DFT results

Cs4SnS4 (space group P-43m)
functional: PBE0@PBE
theoretical bandgap energy: 4.23 eV

LiF (lithium fluoride), [001] axis strained by +1%, remaining dimensions unchanged
functional: r²SCAN
theoretical bandgap energy: 9.95 eV
experiment: unstrained LiF (NaCl structure, Fm-3m): band gap = 13.6 eV